DFT results

Calculations on the (100) surface of stishovite (SiO2) [P42/mnm] (10.6 Å film) with DFT-PBE yield an E_vac − E_VBM of 8.58 eV. Experimentally, SiO2 (amorphous) has an ionisation energy of 9.4 eV. Calculations on a neutral gallium-on-aluminum antisite (site 1 of 5) in GaAl5PAs5 [Pm, monoclinic] (24-site supercell) with HSE06@PBE yield a calculated largest energy gap near the Fermi level of 2.005 eV and a calculated electronic gap between occupied and empty levels of 2.005 eV. With DFT-PBEsol, we obtain for chalcopyrite MgSiN2 [I-42d] a lattice constant a of 4.616 Å and a c of 8.012 Å. Calculations on Mg3SeO6 [R-3, rhombohedral] with HSE06@PBE yield a calculated band gap Eg of 4.43 eV.